{"formula": "orthorhombic sodium pentafluorotellurate(IV)", "sg": "Pnma", "xc": "r2SCAN+rVV10", "theoretical density [g/cc]": 3.97, "energy relative to competing phases [meV/atom]": -40, "cohesion energy [eV atom⁻¹]": 3.70}
{"formula": "Be2Ge2SbP3", "sg": "C2", "xc": "r2SCAN+rVV10", "theoretical density [g/cc]": 4.11, "energy relative to competing phases [meV/atom]": 59, "cohesion energy [eV atom⁻¹]": 3.87}
{"formula": "Cu2TiTe3", "sg": "C2/m", "xc": "rev-vdW-DF2", "theoretical density [g/cc]": 6.65, "energy relative to competing phases [meV/atom]": -25, "DOS at the Fermi level [per eV per atom]": 0.09}
{"formula": "Mn3OF5", "sg": "C2/m", "xc": "r2SCAN+U", "theoretical density [g/cc]": 4.08, "energy relative to competing phases [meV/atom]": 21}
{"formula": "orthorhombic Ni₃MnO₆", "sg": "Cmmm", "xc": "r2SCAN+U", "theoretical density [g/cc]": 5.70, "energy relative to competing phases [meV/atom]": 190, "DOS at the Fermi level [per eV per atom]": 0.33}
{"formula": "trigonal LiCaNi₂Ge₂", "sg": "P3̄m1", "xc": "r2SCAN meta-GGA", "theoretical density [g/cc]": 5.32, "energy relative to competing phases [meV/atom]": -22, "cohesion energy [eV atom⁻¹]": 3.98, "DOS at the Fermi level [per eV per atom]": 0.42}
{"formula": "rhombohedral Gd₂SnI₂", "sg": "R3̄m", "xc": "r2SCAN+rVV10", "theoretical density [g/cc]": 6.38, "energy relative to competing phases [meV/atom]": -12, "cohesion energy [eV atom⁻¹]": 4.27}
{"formula": "cubic PmMgIn₂", "sg": "Fm3̄m", "xc": "r2SCAN+rVV10", "theoretical density [g/cc]": 6.58, "energy relative to competing phases [meV/atom]": 142, "DOS at the Fermi level [per eV per atom]": 0.45}